Computed values

Crystal & Space group & Theory & Result \\
\hline
PaRbOCl$_{4}$ & C2/m & r²SCAN+rVV10 & 2p-projected electron count per O site in the occupied bands 4.4; VBM-referenced center of mass of the occupied O 2p partial DOS -2.42 eV; 3p-projected electron count per Cl site in the occupied bands 5.3; VBM-referenced center of mass of the occupied Cl 3p partial DOS -1.04 eV \\
Zn$_{2}$Pd$_{4}$Ti$_{3}$ & C2/m & r²SCAN & mean Bader charge on titanium atoms 1.29 e; mean Bader charge on palladium atoms -0.95 e; mean Bader charge on zinc atoms -0.03 e \\
SnGa$_{3}$Nb$_{12}$ & Pmmm & r²SCAN & perceptual lightness L* 80; redness (a*) 1; b* coordinate in CIELAB colour space 3; chroma (C*$_{ab}$) 3 \\
NbZnBa$_{2}$O$_{6}$ & Fm$\bar{3}$m & r²SCAN & reflectivity (450 nm) 9 %; reflectivity (550 nm) 5 %; reflectivity (633 nm) 1 %; reflectivity (650 nm) 1 % \\
InHoSrCl$_{6}$ & P$\bar{3}$1c & r²SCAN+rVV10 & m$_{e}$* 1.70 m₀ \\
TiZr$_{3}$N$_{4}$ & R$\bar{3}$m & r²SCAN & partial DOS of Zr 4d states at E$_{F}$ per eV and Zr atom 0.46; partial DOS of Ti 3d states at E$_{F}$ per eV and Ti atom 0.84; partial DOS of N 2p states at E$_{F}$ per eV and N atom 0.11 \\
RuMgSb & P4/nmm & r²SCAN & worst-axis ρ$_{0λ}$ 28.2 ×10⁻¹⁶ Ω m² \\
Al$_{7}$Th$_{2}$ & Pbam & r²SCAN & elastic shear modulus 60.3 GPa; E-modulus 148 GPa; Poisson's coefficient ν 0.22; crystallographic density D$_{x}$ 5.83 g/cm3; B 89.3 GPa; universal anisotropy factor A$_{U}$ 0.08 \\